| Crystal | Functional | Remark | Hopping rate per path in the second easiest direction at 25 °C [s⁻¹] | Hopping rate per path in the second easiest direction at 100 °C [s⁻¹] | Hopping rate per path in the second easiest direction at 250 °C [s⁻¹] | Hopping rate per path in the second easiest direction at 400 °C [s⁻¹] |
|---|---|---|---|---|---|---|
| a single Sn adatom on bare wurtzite ZnO(10-10) | transition-state theory on r²SCAN+rVV10 | this method missed its lab check on barriers; the adatom is metastable, as it's lower once it enters or rearranges the surface; assumes that the spin changes freely along the path | 8.8e-11 | 3.9e-06 | 0.79 | 690 |